Simulation summary

r2SCAN+U predicts that SrMg30CoO32 (#123) has a hole mass (along c) of 0.60 m_e.
r2SCAN meta-GGA predicts that ScCu2P2 (#164) has a plasma frequency of 4.99 eV, a rms Fermi velocity of 6.03 ×10⁵ m/s, a resistivity times mean free path of 12.4 ×10⁻¹⁶ Ω m², a lowest plasma frequency of 4.86 eV, a highest plasma frequency of 5.05 eV and a resistivity times mean free path along best axis of 12.3 ×10⁻¹⁶ Ω m².
r2SCAN meta-GGA predicts that LiHgGaF6 (P-31c) has an energy of formation of -2.55 eV per atom.
r2SCAN meta-GGA predicts that Y3Ni4Zn4 (#71) has a colour CIELAB (L*) of 84, a colour CIELAB (a*) of -1, a colour CIELAB (b*) of 2 and a colour CIELAB (C*) of 3.
r2SCAN meta-GGA gives Ca5Au2In (#140) a states at Fermi level with spin-orbit coupling of 0.54 per eV per atom.
r2SCAN meta-GGA predicts that K(F2)2(HF2) (#12) has an energy of formation of -1.21 eV per atom.
r2SCAN meta-GGA gives Li2SrZnF6 (#146) a mean electron mass of 0.62 electron masses.
r2SCAN meta-GGA predicts that HfNbRu2 (#225) has a wavelength (dip in reflectance) of 740 nm and a reflectance (dip in reflectance) of 47 %.
r2SCAN shifted to the HSE06 gap gives BaAl2(P2O7)2 (#2) a refractive index at long wavelengths of 1.59, an electronic permittivity of 2.53, a refractive index at 589 nm of 1.60, a birefringence at long wavelengths of 0.021, a birefringence at 589 nm of 0.022 and a Abbe number of 87.
r2SCAN meta-GGA predicts that Y5Co2Zn (I4/mcm) (remark: With all its spins parallel, the crystal lies 55 meV per spin above this order in r2SCAN, which is far more than in the model. So its spins don't follow the model, and none of these values can be relied on) has a Curie Weiss temperature of 318 K.
r2SCAN meta-GGA gives K2ScPaS4 (P2/m) a theoretical band gap with spin-orbit coupling of 0.00 eV.
HSE06 hybrid DFT gives K2VI5 (#5) a theoretical least direct gap of 2.30 eV and a theoretical band gap with spin-orbit coupling of 2.11 eV.